compound, space group, system, functional, remark, ⁹¹Zr Fermi contact term A_iso [MHz]
ordered Hf₀.₅Zr₀.₅O₂, Pc, "La(Hf)–F(O), polar orthorhombic phase, Hf and Zr in alternate (001) planes, charge -1, spin 1/2, on the O site with 1 Hf and 2 Zr at a mean 2.11 Å, about C1 symmetry, nucleus: Zr with 6 O at 2.10 to 2.40 Å and 1 F at 2.16 Å, with the most spin", PBEsol on HSE06 geometries, "hardly checked against measurements for such a metal; much of the isotropic part may be the PAW potential's error; the isotropic part is numerically unsure by about 3 MHz; the orbital term is left out, and may be large; the isotropic part lacks core polarization", 40.7
monoclinic ZrO₂, P2₁/c, "Ta(Zr)–Cl(O), charge 0, spin 1, on the O site with 3 Zr at a mean 2.09 Å, about C1 symmetry, nucleus: Zr with 6 O at 2.03 to 2.26 Å and 1 Cl at 2.61 Å, 3.63 Å from the atom with the most spin", PBEsol on HSE06 geometries, hardly checked against measurements for such a metal; the isotropic part is numerically unsure by about 3 MHz; the isotropic part lacks core polarization, -5.89